## Li₂Ga₂Se₃S (C2, #5)
WC results
remark: doubtful: it includes the strain energy of another functional's geometry
enthalpy of formation: -0.96 eV per atom

## ZnSnO3 (R32)
hybrid DFT (HSE06) results
enthalpy of formation: -1.56 eV per atom

## SnSi₄C₃Ge₂ (Imm2, #44), isolated sheet, 2-layer slab
rev-vdW-DF2 results
density of electronic states g(E) within roughly 0.2 eV on either side of the Fermi level: 0.181 states/eV per atom

## titanium chromium nitride (Ti₂CrN₃) (C2/m, #12)
r2SCAN+rVV10 results
remark: doubtful: it includes the strain energy of another functional's geometry
enthalpy of formation: -1.63 eV per atom

## Ag2HgSiS4 (Pmn21), Au substituting for Hg, 1 in 4
vdW-DF3-opt1 results
remark: doubtful: it includes the strain energy of another functional's geometry
substitution energy E_sub: 0.97 eV

## scandium gallium nitride (Sc₃GaN₄) (C2/m, #12)
hybrid DFT (HSE06) results
minimum distance between any two atoms: 2.166 Å

## yttrium titanium nitride (Y₅TiN₆) (C2/m, #12), (0 1 0) slab, 10.1 Å thick
DFT (PBEsol) results
workfunction: 2.68 eV

## CrAsS4 (C2/m)
PBEsol+U+SOC results
maximum site-projected spin moment: 3.196 μB
magnitude of the largest atomic orbital magnetic moment: 0.022 μB

## Na₃Sr₃Sb₂Bi (P6̄2m, #189)
r2SCAN+D4 results
calculated band-gap energy: 1.21 eV

## titanium palladium aluminum antimonide (Ti₂Pd₂AlSb) (I4̄2d, #122)
MACE-MPA-0 (machine-learned potential) results
isotropic shear modulus μ (Hill approximation): 36.51 GPa
Hill-averaged Young's modulus: 98.10 GPa
stiffness matrix element C11: 142.3 GPa
stiffness matrix element C12: 87.81 GPa
stiffness matrix element C13: 83.67 GPa
stiffness matrix element C33: 145.9 GPa

## zirconium iridium antimonide (Zr₆IrSb₂) (P6̄2m, #189), As_Sb defect, 16.7% As substitution
DFT (r2SCAN) results
density of electronic states g(E) within roughly 0.4 eV on either side of the Fermi level: 0.726 states/eV per atom

## gold thallium sulfide (AuTlS₂) (P4/mbm, #127)
DFT (PBEsol) results
K0: 32 GPa

## Al₂InGaTe₂Se₂ (Pm, #6)
rev-vdW-DF2 results
V/N: 29.0 Å3/atom

## intermetallic V₄MoMn₅(1 1 0) slab (P4/mmm, #123), 4.0 Å thick
HISS results
calculated band-gap energy: 0.00 eV

## Rb₂Li₄Ac₂BiSb₃ (Cm, #8)
DFT (PBEsol) results
enthalpy of formation: -0.77 eV per atom

## intermetallic Ta₂WMo(1 1 0) slab (P4/mmm, #123), 9.1 Å thick
DFT-LDA results
calculated band-gap energy: 0.00 eV